compound, symmetry, functional, ΔH_mix from the P63/mmc end members Ru and Ir [meV per atom]
Ir3 Ru1, Imm2, PET-OMAD-S (machine-learned potential), -40.09